With HSE06, we obtain for CuIn4O7 [C2/m, #12] a density of states N(E) averaged over approximately EF ± 0.4 eV of 0.066 states/eV per atom. Calculations on Pt3O8 [R-3] (+2% biaxial strain in the (0001) plane, other dimensions held) with r2SCAN yield a density of states N(E) averaged over approximately EF ± 0.4 eV of 0.636 states/eV per atom, a ΔE vs. the undeformed cell of 7.375 meV per atom and a half-trace of the in-plane stress tensor (compression negative) of 5.674 GPa. Calculations on W3TaS4Se4 [Imm2, #44] with LDA yield a density of states N(E) averaged over approximately EF ± 0.4 eV of 0.280 states/eV per atom. With HISS, we obtain for Cu3IrSc4 [I4/mmm, #139] (I4/mmm order with 42% unlike pairs) a density of states N(E) averaged over approximately EF ± 0.4 eV of 0.475 states/eV per atom. With LDA, we obtain for CoAg2GeSe4 [Pmn21, #31] (spins parallel) (remark: doubtful: this method may have relaxed the cell to another structure than the given one) a density of states N(E) averaged over approximately EF ± 0.4 eV of 0.605 states/eV per atom, a spin polarization P close to the Fermi level of -28.57 % and a max. atomic spin moment ms of 1.523 μ_B. Calculations on Lu2MgB6 [P6/mmm, #191] (P6/mmm order with 33% unlike pairs) with r2SCAN yield a density of states N(E) averaged over approximately EF ± 0.4 eV of 0.192 states/eV per atom and an energy relative to the P6/mmm ordering with 67% unlike pairs of 7.764 meV per atom. Calculations on Al12MoNb2 [Cm, #8] with PBEsol yield a density of states N(E) averaged over approximately EF ± 0.4 eV of 0.459 states/eV per atom. With optB86b-vdW, we obtain for Co4Y3As4 [Immm, #71] a density of states N(E) averaged over approximately EF ± 0.4 eV of 0.742 states/eV per atom. Calculations on Sn3S2Se2Te2 [P3m1, #156] (P3m1 order with 0% unlike pairs) with r²SCAN+D3(BJ) yield a density of states N(E) averaged over approximately EF ± 0.4 eV of 0.203 states/eV per atom and an energy relative to the P3m1 ordering with 33% unlike pairs of -5.574 meV per atom. Calculations on Pt13Cr3 [Amm2, #38] (on the lattice of Cr3Ir13) with HISS yield a density of states N(E) averaged over approximately EF ± 0.4 eV of 0.556 states/eV per atom, a spin polarization P close to the Fermi level of 29.51 % and a max. atomic spin moment ms of 3.346 μ_B. Calculations on AlCoIrMn [F-43m, #216] with r2SCAN yield a density of states N(E) averaged over approximately EF ± 0.4 eV of 0.607 states/eV per atom, a spin polarization P close to the Fermi level of 40.04 % and a max. atomic spin moment ms of 3.211 μ_B. Calculations on Mo2Se3Te [Cm, #8] with r2SCAN yield a density of states N(E) averaged over approximately EF ± 0.4 eV of 0.246 states/eV per atom. Calculations on InPdV2Nb2 [Cmm2, #35] (-0.8% uniaxial strain along [010]) with PBEsol yield a density of states N(E) averaged over approximately EF ± 0.4 eV of 0.824 states/eV per atom, a ΔE vs. the undeformed cell of 0.808 meV per atom and a uniaxial stress (tension positive) of -1.709 GPa. Calculations on Sn5Se7 [P-3m1] (on the lattice of Sn5Te7) with LDA yield a density of states N(E) averaged over approximately EF ± 0.4 eV of 0.439 states/eV per atom. Calculations on Mo2NbO6 [P42/mnm, #136] (-1.5% biaxial strain in the (100) plane) with r2SCAN yield a density of states N(E) averaged over approximately EF ± 0.4 eV of 0.341 states/eV per atom, a ΔE vs. the undeformed cell of 4.742 meV per atom and a half-trace of the in-plane stress tensor (compression negative) of -4.176 GPa. Calculations on PtNb [Pnma, #62] with r2SCAN yield a density of states N(E) averaged over approximately EF ± 0.4 eV of 0.670 states/eV per atom, a polycrystalline shear modulus in the Voigt-Reuss-Hill approximation of 72.52 GPa, a Hill Young's modulus EH of 197.2 GPa, a polycrystalline Poisson's ratio ν (Hill average) of 0.360, a polycrystalline longitudinal sound velocity of 4.793 km/s and a transverse acoustic velocity vT in polycrystalline form of 2.242 km/s. Calculations on Nb15Ti [Pm-3m, #221] (+0.8% biaxial strain in the (110) plane) with HISS yield a density of states N(E) averaged over approximately EF ± 0.4 eV of 1.163 states/eV per atom, a ΔE vs. the undeformed cell of 0.170 meV per atom and a half-trace of the in-plane stress tensor (compression negative) of 0.617 GPa. Calculations on R-phase TiNi [P-3, #147] (+2.25% shear strain between [0001] and [1-100]) with HISS yield a density of states N(E) averaged over approximately EF ± 0.4 eV of 0.612 states/eV per atom. Calculations on ZnCu2GeSTe3 [Amm2, #38] (at 6 GPa) with AM05 yield a density of states N(E) averaged over approximately EF ± 0.4 eV of 0.293 states/eV per atom. Calculations on Al3VZr2 [R-3m, #166] (spins ferromagnetic) with PBEsol yield a density of states N(E) averaged over approximately EF ± 0.4 eV of 0.905 states/eV per atom, a polycrystalline shear modulus in the Voigt-Reuss-Hill approximation of 84.60 GPa, a Hill Young's modulus EH of 207.8 GPa, an elastic constant C11 of 232.3 GPa, an elastic constant C12 of 68.04 GPa and an elastic constant C13 of 75.46 GPa. Calculations on Al4Pt2V [R-3m, #166] (+3% uniaxial strain along [1-100]) with PBEsol (remark: not the ground state) yield a density of states N(E) averaged over approximately EF ± 0.4 eV of 0.503 states/eV per atom, a ΔE vs. the undeformed cell of 9.060 meV per atom and a uniaxial stress (tension positive) of 6.183 GPa. Calculations on SnZn3Au12 [P4/mmm, #123] with OFR2 yield a density of states N(E) averaged over approximately EF ± 0.4 eV of 0.331 states/eV per atom. Calculations on Zr3Hf2Se4Te6 [Cm, #8] (-1.5% uniaxial strain along [100]) with rev-vdW-DF2 yield a density of states N(E) averaged over approximately EF ± 0.4 eV of 0.286 states/eV per atom, a ΔE vs. the undeformed cell of 1.134 meV per atom and a uniaxial stress (tension positive) of -0.861 GPa. Calculations on Ti2Se3Te [P-6m2] (on the lattice of Mo2Se3Te) with LDA yield a density of states N(E) averaged over approximately EF ± 0.4 eV of 0.661 states/eV per atom. Calculations on Sc4PAsBi2 [Imma, #74] (C2/m order with 62% unlike pairs) with LDA yield a density of states N(E) averaged over approximately EF ± 0.4 eV of 0.264 states/eV per atom. Calculations on In5Ru6P [Immm, #71] with PBEsol yield a density of states N(E) averaged over approximately EF ± 0.4 eV of 0.790 states/eV per atom. With r²SCAN+rVV10, we obtain for Ru2V3 [C2/c, #15] (on the lattice of V3Co2) a density of states N(E) averaged over approximately EF ± 0.4 eV of 0.894 states/eV per atom. With HSE06, we obtain for Zr4HfCrN6 [C2/m] a density of states N(E) averaged over approximately EF ± 0.4 eV of 0.222 states/eV per atom, a spin polarization P close to the Fermi level of -19.38 % and a max. atomic spin moment ms of 2.055 μ_B. Calculations on Ni3PdTi2HfP4 [Pm, #6] (at 4 GPa) with PBEsol yield a density of states N(E) averaged over approximately EF ± 0.4 eV of 0.368 states/eV per atom. Calculations on Pd8Pb2Bi [C2/m] with vdW-DF3-opt2 yield a density of states N(E) averaged over approximately EF ± 0.4 eV of 0.527 states/eV per atom. Calculations on Ni5Pt5Co2 [C2/m, #12] with optPBE-vdW yield a density of states N(E) averaged over approximately EF ± 0.4 eV of 1.336 states/eV per atom, a spin polarization P close to the Fermi level of -40.50 % and a max. atomic spin moment ms of 1.859 μ_B. With vdW-DF-cx, we obtain for Hg2AgMgTe4 [Ama2, #40] a density of states N(E) averaged over approximately EF ± 0.4 eV of 0.467 states/eV per atom.